[rev-vdW-DF2] RuCl4(ads) on Ru(0001): shortest bond between an Ru atom of the adsorbate and an Ru atom of the surface = 2.44 angstrom, shortest Cl–Ru bond length between adsorbate and surface = 2.40 angstrom, r_max(Ru–Cl), adsorbate-internal bonds = 2.41 angstrom
[DD-PBE0] oxygen interstitial defect in amorphous In-Ga-Zn oxide of metal composition In:Ga:Zn = 2:1:1, at a site where it rests at charge 0 as a peroxide ion, with O bonded to In at 2.25 Å, In at 2.38 Å, In at 2.43 Å, and O bonded to In at 2.27 Å, Ga at 2.34 Å, In at 2.47 Å, Fermi level at the conduction band minimum, against ½O2 (remark: a learned potential made the glass; not checked against measurements, and a related check on crystals missed; one site in one model; includes a lasting rearrangement of the glass): formation energy of the defect in the -2 charge state = -1.52 eV
[r2SCAN-D4//ωB97X-D3(BJ)] gas-phase DEA reaction SiFI + e⁻ → SiI⁻ + F (remark: not checked against measurements): Eth (thermochemical, 0 K) = 4.42 eV
[r2SCAN meta-GGA] amorphous 1:4:1 indium-gallium-zinc oxide, O atom (bonded to 2 In and 2 Ga; to 1 In and 2 Ga without the defect; 2.74 Å from the defect) at an O vacancy (charge 0; the missing O was bonded to 1 In and 2 Ga; nearest metals Ga at 1.6 Å, Ga at 1.7 Å, In at 2.0 Å, Ga at 3.0 Å and Ga at 3.3 Å) (remark: such values missed their lab check; a learned potential made the glass): nuclear quadrupole coupling constant C_Q of ¹⁷O = -3.12 MHz, electric field gradient asymmetry parameter = 0.49
[HSE06-D3//r2SCAN+rVV10] Si(OEt)4 adsorbed on bare InP(110), non-dissociative adsorption, θ = 0.68 nm⁻² (remark: the same calculation in r2SCAN+rVV10 missed its lab check): adsorption energy E_ads (negative = exothermic) = -1.58 eV
[r2SCAN on HSE06 geometries] GaInO4Zn (space group P2/m), Os substitutional on Ga (Os_Ga), Ga and Zn ordered in rows, charge +3, spin 1, about Cs symmetry, nucleus: O with 1 Os at 1.76 Å and 2 Zn at 2.15 Å, 1.76 Å from the atom with the most spin: ¹⁷O quadrupolar coupling constant CQ = 6.25 MHz, spin density integrated over the atom's Voronoi cell = 0.160 electrons
[RPBE ΔSCF on r2SCAN+rVV10 geometries] bare, unpassivated NiSi(010) (space group No. 62, Pnma setting, b shortest), C atom (in CF; bonded to F, and to 2 Si and Ni of the surface) of reacted CF2 (split into CF (on Ni and Si) and F (on Si)), areal coverage of 0.89 per square nanometer (remark: its lab check passed, but had no case like this; the thin slab distorts; the surface is metastable, as it has a lower form; other products may be lower): C 1s binding energy (referenced to the Fermi level, calibrated to one measured line) = 284.35 eV
[transition-state theory on HSE06-D3(BJ)//r2SCAN+rVV10] Cu native-oxide surrogate, Cu2O(100) with 5.6 bridging OH per square nanometer, reaction Ti(NMe2)4 → Ti(NMe2)3* + NMe2* (with further changes of bonds; Ti(NMe2)4 = tetrakis(dimethylamido)titanium), 1.43 nm² supercell, gas pressure 10 Pa (remark: r2SCAN+rVV10 missed its lab check on sticking probabilities; other bonds change too; the product can fall back, so it assumes a further step that takes 1 s; with estimated vibrations): log10 of the net rate per site in s⁻¹ at 150 °C, ignoring competing reactions = 0.9, log10 of the net rate per site in s⁻¹ at 250 °C, ignoring competing reactions = 0.0, log10 of the net rate per site in s⁻¹ at 350 °C, ignoring competing reactions = -1.0, log10 of the net rate per site in s⁻¹ at 450 °C, ignoring competing reactions = -2.9
[ωB97X-D3(BJ)] gaseous HfFCl3, name: trichlorofluorohafnium: zero-point energy = 0.153 eV, ω_min (harmonic) = 100 cm^-1, maximum harmonic vibrational wavenumber = 667 cm^-1
[r2SCAN meta-GGA] amorphous 1:3:2 indium-gallium-zinc oxide, H atom (neighbours Zn at 1.63 Å (which has 3 O), Ga at 1.77 Å (5 O); nearest O at 2.52 and 2.61 Å) at an O vacancy holding one H (charge -1; as H on metal; the missing O was bonded to 1 In, 1 Ga and 2 Zn; nearest metals Ga at 1.5 Å, Zn at 1.9 Å, Zn at 2.6 Å, In at 2.7 Å and Ga at 3.6 Å) (remark: such values missed their lab check, which had only other elements; a learned potential made the glass; it may ionize in a larger cell; metals trap two of the electrons, and in HSE06 such forms are almost never as stable as charge +1): ²H quadrupole coupling constant C_Q = 0.069 MHz, electric field gradient asymmetry parameter = 0.27
[LAK on r2SCAN geometries] amorphous In-Zn-O with In:Zn = 1:3, O atom (bonded to 2 In and 2 Zn at 1.95 to 2.08 Å), defect-free quenched configuration #3 (remark: such values missed their lab check; a learned potential made the glass): nuclear quadrupole coupling constant C_Q of ¹⁷O = 3.25 MHz
[RPBE ΔSCF on r2SCAN+rVV10 geometries] pristine molybdenum (110) substrate, surface Mo atom (bonded to H and 10 Mo; level with the adsorbate-free surface's top heavy atom; one of 3 alike) beside reacted HCl (split into Cl (on Mo) and H (on Mo)), areal coverage of 0.89 per square nanometer (remark: other products may be lower): Mo 3d5/2 binding energy (referenced to the Fermi level, calibrated to one measured line) = 227.72 eV, binding energy offset of the molybdenum 3d5/2 photoemission peak from the substrate's own peak = -0.17 eV
[RPBE on r2SCAN+rVV10 geometries] one V atom on free-standing monolayer 1H-MoSe2 with one Se vacancy in the upper face (remark: not checked against measurements; from below, a trap on the path costs more to leave): through-layer migration barrier for an atom landing on the upper face, relative to its landing site = 2.49 eV, bottom-to-top penetration barrier (Eb) from the as-landed adsorbed state = 0.55 eV
[r2SCAN+rVV10] OH-terminated amorphous SiO2 (4.1 OH nm⁻²), reaction [C4H10O3P]* + Ru(tmm)(CO)3 → [C4H10O3P]Ru(tmm)(CO)2* + CO (Ru(tmm)(CO)3 = tricarbonyl(trimethylenemethane)ruthenium) at a full inhibitor layer of butylphosphonic acid (bound by BuPO3H2 + OH* → PC4H10O3* + H2O; 3.4 per nm²), less one molecule per cell,, slab cell with a surface area of 1.45 nm² (remark: not checked against measurements; an unconfirmed saddle; one patch of a glass that a learned potential made; the slab has a lower form): energy of the transition state with respect to the separated reactants = 1.03 eV, Ea from the adsorbed state = 1.74 eV
[DFT-LDA] monolayer MoSe2 on monolayer WSe2 at 0° twist with AbA BcB stacking, sites lettered from the bottom, anions in capitals, strained to a common lattice, doped by two symmetric gates, carriers at 300 K, atoms held fixed, steps are vacuum above minus below, each extrapolated to the plane midway between the outermost atoms (remark: the same calculation in r2SCAN+rVV10 missed its lab check): electrostatic potential jump at a sheet electron density of 3×10¹³ cm⁻² = -150.3 mV
[B2GP-PLYP-D3(BJ)//ωB97X-D3(BJ)] gas-phase dissociative electron attachment e⁻ + SnEt3Cl → SnEt3 + Cl⁻ (remark: not checked against measurements): Eth (thermochemical, 0 K) = 0.76 eV
[r2SCAN meta-GGA] amorphous In-Ga-O with In:Ga = 1:5, O atom (bonded to 1 In and 2 Ga; 3.93 Å from the defect) at interstitial H (charge +1; as a hydroxyl; nearest metals Ga at 2.5 Å, Ga at 2.5 Å, Ga at 2.7 Å, Ga at 2.8 Å and Ga at 3.1 Å) (remark: not checked against measurements; a learned potential made the glass; without the cell's charged background, about 0.2 eV higher per unit of positive charge; with the core hole its sign may differ): initial-state O 1s core-level shift (CLS) from the mean O binding energy in the defect-free film = 0.13 eV, defect-induced initial-state shift in the O 1s binding energy of the same atom = 0.24 eV
[scalar-relativistic ωB97M-V] isolated Co⁰–Cu⁰ atom pair, lowest electronic state found, relative to the separated-atom limit (remark: not checked against measurements): pair potential V(r) at r = 2 Å = -0.984 eV
[GGA-PBEsol] TiSi2 (space group Fddd), Zn on Si's site, with a the shortest axis and c the longest (remark: not checked against measurements): defect formation energy relative to the lowest-energy Zn site at the Ti-rich limit where a native defect becomes spontaneous = 0.00 eV, defect formation energy relative to the lowest-energy Zn site at the Si-rich limit where a native defect becomes spontaneous = 2.01 eV, E_f − E_f,min for Zn sites at mid-range chemical potentials = 0.00 eV
[r2SCAN meta-GGA] amorphous In-Ga-Zn oxide (In:Ga:Zn = 4:1:1), In atom (bonded to 5 O; 2.60 Å from the defect) at interstitial H (charge +1; as a hydroxyl; nearest metals In at 2.6 Å, In at 2.6 Å, In at 2.7 Å, In at 3.2 Å and In at 3.5 Å) (remark: such values missed their lab check, which had only other elements; a learned potential made the glass; the structure isn't a minimum in HSE06): ¹¹⁵In nuclear quadrupole coupling constant (C_Q) = -252 MHz, electric field gradient asymmetry parameter = 0.52
[HSE06 hybrid DFT] bismuth adatom on free-standing single-layer 1T-ZrSe2 (remark: such sites, shapes and spins missed their lab check): z(Bi) − z(outer atomic plane), charge state q = +1 = 1.70 angstrom, Bader charge of Bi for the defect in charge state +1 = 0.64 e, spin magnetic moment per supercell, charge state 0 = 1 μB, separation between the Bi atom and its closest neighbour, Se, for q = 0 = 2.64 angstrom, z(Bi) − z(outer atomic plane), charge state q = 0 = 1.84 angstrom, Bader charge of Bi for the defect in charge state 0 = 0.38 e
[r2SCAN+rVV10] wurtzite GaN doped with 33.3% Er on the cation sites, relaxed lattice parameters and positions (zero stress), one Ga32Er16N48 SQS, no configurational averaging (remark: not checked against measurements): open-circuit LA velocity along c, vL^D = 5.79 km s⁻¹
[ωB97X-D3(BJ)] product complex of the vapor-phase ligand redistribution AlCl3 + Zn(C2H5)2 → Al(C2H5)Cl2 + Zn(C2H5)Cl, singlet spin state: separation of the zinc and chlorine atoms between which the reaction forms a bond = 2.32 angstrom, Mayer bond order of the Zn–Cl bond formed in the reaction = 0.56
[DFT-LDA] layered hexagonal (held flat) AlN with B on 16.7% of the cation sites, clamped to the wurtzite phase's (0001) plane at -3% biaxial strain, one quasi-random Al40B8N48 cell (remark: not checked against measurements): unit-cell dimension a = 2.912 angstrom, lattice parameter c = 5.207 angstrom
[ωB97X-D3(BJ)] gaseous RhCp(CO)(SMe2)⁺, doublet, cation of: carbonyl(cyclopentadienyl)(dimethyl sulfide)rhodium: min. Rh-C distance (centre to ligand) = 1.927 angstrom, longest center-to-ligand Rh–C distance = 2.248 angstrom, Rh–S interatomic distance = 2.327 angstrom, ∠C–Rh–Cp = 129 degrees, C-Rh-S bond angle = 96 degrees, cyclopentadienyl–rhodium–sulfur angle = 133 degrees
[r2SCAN+rVV10//rev-vdW-DF2] the reaction CHCHCHCHCH* + O* → CHCHCHCHC* + OH* on Ir(111) (remark: the same calculation in rev-vdW-DF2 missed its lab check): energy barrier measured from the isolated adsorbed reactants = 1.40 eV
[rev-vdW-DF2] HI* on ScSi(010) (Sc/Si termination, cell with c < a < b) (remark: this method missed its lab check): E_ads (negative if bound) = -0.70 eV
[PBEsol ΔSCF on r2SCAN geometries] Si2N2O (space group Cmc21), F on O's site next to P on Si's site, charge 0, atom: F with 1 Si at 1.59 Å, part of the defect (remark: such values missed their lab check, which had only other elements): ΔEB(F 1s) relative to F_O (q = +1) = -2.99 eV
[CCSD(T)//ωB97X-D3(BJ)] the gas-phase dissociative electron attachment e⁻ + MoF2Cl2 → MoF2Cl⁻ + Cl (remark: not checked against measurements): Eth (thermochemical, 0 K) = 1.51 eV
[scalar-relativistic LDA] isolated W⁰–Os⁰ atom pair, lowest electronic state found, relative to the separated-atom limit (remark: not checked against measurements): pair potential V(r) at r = 1 Å = 271.2 eV
[r2SCAN meta-GGA] O2_i molecule in a-In-Ga-Zn-O at an In:Ga:Zn atomic ratio of 5:1:3, at a void-edge site hosting molecular O2 (S = 1) at q = 0, neither O coordinated to a metal (remark: a learned potential made the glass; not checked against measurements, and a related check on crystals missed; one site in one model; includes a lasting rearrangement of the glass): Ec − ε(0/2-) = 0.04 eV, Ec − ε(-/2-) = -0.11 eV
[r2SCAN meta-GGA] β-N4Si3 (space group P63/m), Ge substitutional on Si (Ge_Si), overall spin moment 1 μB when the defect charge is -1, 0 μB when it is -2 (remark: one charge is never the lowest (negative U); it has rearranged away from the named sites; this method missed its lab check): ε(-/2-) − Ev = 3.10 eV, Ec − ε(-/2-) = 1.89 eV